ordered SnWS2Te0.5Se1.5 (P3m1) / DFT-r2SCAN (remark: doubtful: it includes the strain energy of another functional's geometry) / energy of mixing from SnWS2Se2 and SnWS2Te2 in the P3m1 structure: 17.80 meV/atom
S2SeSnTeW (P3m1) / PET-OMAD-S (machine-learned potential) (remark: doubtful: it includes the strain energy of another functional's geometry) / energy of mixing from SnWS2Se2 and SnWS2Te2 in the P3m1 structure: 42.26 meV/atom